DFT results

Task: estimate the WC result for YZrLi2 [Fm-3m].
Answer: density of states within about 0.2 eV of the Fermi energy 1.352 states/eV per atom and average band velocity magnitude at EF 2.331 10⁵ m/s

Q: What does r²SCAN+D3(BJ) give for Ca1 K1 O4 Rb1 Sn1 [P2/m]?
A: The static relative permittivity is 10.2.

Q: What does B3LYP give for scheelite SrWO₄?
A: The calculated VBM–CBM gap is 6.35 eV.

Q: What does LDA give for Ca2 S5 W1 [C2] (remark: doubtful: it includes the strain energy of another functional's geometry)?
A: The heat of formation is -1.25 eV per atom.

Task: estimate the WC result for L12 FePd₃ (at 10 GPa).
Answer: density of states within about 0.2 eV of the Fermi energy 0.929 states/eV per atom, average band velocity magnitude at EF 2.979 10⁵ m/s, spin polarisation in the vicinity of the Fermi level -49.18 % and largest single-site spin moment (m_max) 3.277 μB
Measurements on FePd3 (ordered, Pm-3m) at ambient pressure find an ordered moment of 3.1 μB (for Fe).

Q: What does r²SCAN give for Au1 Zn1 [R3̄m] (1 + 1 superlattice)?
A: The ρ0 × λ (∥ c) is 8.222 10⁻¹⁶ Ω m².

Q: What does LDA give for I1 O4 Sb3 [P4/mmm] (remark: doubtful)?
A: The hole effective mass (harmonic mean over directions) is 1.468 m_0.

Task: estimate the HSE06 result for Cs1 In1 Se2 [C2/c] (remark: doubtful: it relaxed to a cell whose proportions differ from the given one's by over 8%).
Answer: heat of formation -1.06 eV per atom